Calculations on rhombohedral Y$_2$FeAl$_3$ (No. 166) with r²SCAN yield an electric field gradient V$_{zz}$ at Y of 4.53 ×10²¹ V/m², an asymmetry parameter η of the Y EFG tensor of 0.00, an electric field gradient V$_{zz}$ at Fe of -0.37 ×10²¹ V/m², an asymmetry parameter η of the Fe EFG tensor of 0.00, an electric field gradient V$_{zz}$ at Al of -1.58 ×10²¹ V/m² and an asymmetry parameter η of the Al EFG tensor of 0.72.

Calculations on Nb2PdSe4S2 (C2/m) with r²SCAN+rVV10 yield a stiffness matrix element C$_{11}$ of 43.1 GPa, a stiffness matrix element C$_{12}$ of 11.6 GPa, a stiffness matrix element C$_{13}$ of 22.4 GPa, a stiffness matrix element C$_{22}$ of 161 GPa, a stiffness matrix element C$_{23}$ of 26.8 GPa and a stiffness matrix element C$_{33}$ of 149 GPa.

Calculations on monoclinic AsSAt (No. 14) with r²SCAN+rVV10 yield a size of the S NMR quadrupolar coupling C$_Q$ of 27.7 MHz, a highest pure quadrupole resonance frequency of sulfur of 14.9 MHz, an electric field gradient V$_{zz}$ at At of 170 ×10²¹ V/m² and an asymmetry parameter η of the At EFG tensor of 0.14.

With r²SCAN, we obtain for monoclinic Y$_2$Pt$_3$ (No. 12) an average imaginary part of the interband relative permittivity (800–2500 nm) of 36.

With r²SCAN, we obtain for monoclinic ZnGa$_2$TeO$_6$ (No. 15) an avg. Bader charge (Zn) of 1.39 e, an avg. Bader charge (Ga) of 1.95 e, an avg. Bader charge (Te) of 2.43 e and an avg. Bader charge (O) of -1.29 e.

With r²SCAN, we obtain for monoclinic Y$_4$NSeS$_2$ (No. 10) a visible light transmittance of a 10 nm film of 60 %, a hyperbolic window width of 0.00 eV and an average imaginary part of the interband relative permittivity (800–2500 nm) of 22.

With r²SCAN, we obtain for NbCoZn2 (F-43m) a CIE L* of 81, an a* value of -2, a b* of 2 and a metric chroma C*$_{ab}$ of 3.

Calculations on tetragonal Mg$_2$MoO$_4$ (No. 91) with r²SCAN+U yield an avg. Bader charge (Mg) of 1.75 e, an avg. Bader charge (Mo) of 2.32 e and an avg. Bader charge (O) of -1.46 e.

Calculations on cubic Ta$_6$CrAl (No. 200) with r²SCAN yield an avg. Bader charge (Ta) of 0.04 e, an avg. Bader charge (Cr) of -0.20 e and an avg. Bader charge (Al) of -0.02 e.

With r²SCAN, we obtain for Zr2In5 (P4/mbm) a stiffness matrix element C$_{11}$ of 139 GPa, a stiffness matrix element C$_{12}$ of 38.8 GPa, a stiffness matrix element C$_{13}$ of 47.3 GPa, a stiffness matrix element C$_{33}$ of 162 GPa, a stiffness matrix element C$_{44}$ of 53.1 GPa and a stiffness matrix element C$_{66}$ of 39.5 GPa.

With r²SCAN, we obtain for thallium indium sulfide-III an effective mass of holes in the a–b plane of 2.2 m0 and a m$_h$* along c of 0.16 m0.

Calculations on hexagonal UIrAl (No. 189) with r²SCAN (remark: metallic, and in good metals electrons carry most of the heat) yield a B/G of 2.56, a longitudinal speed of sound of 4.07 km/s, a shear wave velocity of 2.06 km/s, a Debye-averaged speed of sound of 2.31 km/s, a Debye characteristic temperature of 258 K and a minimum lattice thermal conductivity κ$_{min}$ of 0.64 W/(m·K).